{"compound": "Si₄₀C₄₄H₆₀ model of a-SiC:H at 42 at% H", "system": "reaction Si-CH3 + H2S → Si-SH + CH4 of one molecule with one Si-CH3 bond, at one 1.88 Å bond picked as typical, with the attacked Si bonded to 4 C, and the leaving C to 3 H and 1 Si at angles of 106°, 108° and 120° to the bond, with the molecule beside it, before it reacts", "method": "r2SCAN+rVV10", "remark": "the glass is a bond-switching model", "partial charge of the attacked silicon from Bader analysis [e]": 2.78, "leaving C Bader charge [e]": -0.72, "Bader charge of the molecule-derived S [e]": 0.09, "transferred-H Bader charge [e]": -0.03}
{"compound": "wurtzite gallium nitride", "system": "pair made of a P-for-N substitution and interstitial N, charge -1, C1 symmetry", "method": "HSE06 at r2SCAN's lattice", "P–N bond length at the defect [Å]": 1.684}
{"compound": "hexagonal tantalum nitride", "space_group": "P6̄2m", "system": "vacancy-mediated migration of Cd, on Ta's site, paired with a vacancy of Ta", "method": "optB86b-vdW on r2SCAN geometries", "remark": "the same calculation in r2SCAN missed its lab check; may not be converged with the cell's size", "Q at fixed vacancy concentration [eV]": 4.51}
{"compound": "Nb₂O₅ in the amorphous state", "system": "reaction Nb-O + CH3OH → Nb-OCH3 + H-O of one molecule with one Nb-O bond, mean over 3 typical bonds", "method": "rev-vdW-DF2 on r2SCAN+rVV10 geometries", "remark": "barely checked against measurements; a learned potential made the glass; probably about 0.2 eV too low, to judge by coupled cluster on molecules; the search is unsure in glasses with a metal; at some sites the attacked bond doesn't fully break; the search may have missed a lower form; at some sites it includes a lasting rearrangement of the glass", "barrier height ΔE‡ relative to the infinitely separated molecule and glass [eV]": 1.18}
{"compound": "fluorinated wurtzite ZnO(101̄0) with 11.9 F per nm²", "system": "surface O atom (bonded to 3 Zn; 2.7 Å below the adsorbate-free surface's top heavy atom) beside intact adsorbed SiMe2(NMe2)2, coverage 0.75 per nm²", "method": "r2SCAN+rVV10", "remark": "the surface is metastable, as it has a lower form; a bond of the surface opens", "minimum bond distance r_min(O–Zn) [Å]": 1.87, "maximum O–Zn bond length [Å]": 1.91}
{"compound": "fluorine-passivated Si₀.₅Ge₀.₅(100)-2×1 surface with a single F bonded to every dimer atom", "system": "etch step (*Si)GeF3 + *Ge-F → *Si + *Ge + GeF4(g) (GeF4 leaving, with a neighbour's F; once the site has reacted with 2 F2), at the Ge that starts bonded to F at 1.70, F at 1.76, F at 1.76, F at 2.27 and Si at 2.37 Å, whose 2.37 Å bond breaks, 1.22 nm² cell", "method": "HSE06-D3(BJ)//r2SCAN+rVV10", "remark": "its k-points omit Γ, so the gap may be too wide; one random arrangement of the alloy", "calculated electronic band gap of the thin slab prior to the step, with surface states included [eV]": 2.08, "highest occupied level of the slab relative to the vacuum level before reaction [eV]": -7.63, "position of the slab's lowest empty level prior to reaction, with the vacuum level set to zero [eV]": -5.55}
{"compound": "zinc-blende gallium arsenide", "space_group": "F4̄3m", "system": "pair made of a B-for-Ga substitution and an As monovacancy, net spin 0 μB at charge +1 and 1 μB at charge 0, in a metastable form at charge 0", "method": "HSE06 + one-dimensional multiphonon theory", "remark": "other routes probably dominate; such values missed their lab check badly, and real capture can be far faster", "direct MPE electron capture cross section at room temperature (initial charge +1) [cm²]": 2.7e-15, "direct MPE electron capture cross section at 150 K (initial charge +1) [cm²]": 1.6e-15, "direct MPE electron capture cross section at 450 K (initial charge +1) [cm²]": 4.2e-15, "electron capture coefficient Cn at room temperature by direct multiphonon capture, initial charge state +1 [cm³/s]": 1.3e-07, "Ea of the electron capture cross section around 300 K, defect initially in charge state +1 [eV]": 0.03}
{"compound": "an O vacancy with added H near the interface of SiO2 on Si0.5Ge0.5(001) strained to Si", "system": "0.3 Å into the Si0.5Ge0.5 from interface 1", "method": "TASK", "remark": "one site in one model; shallow levels aren't counted", "stable charge state at the VBM of Si₀.₅Ge₀.₅ [e]": 1, "stable charge state at the CBM of Si₀.₅Ge₀.₅ [e]": -1}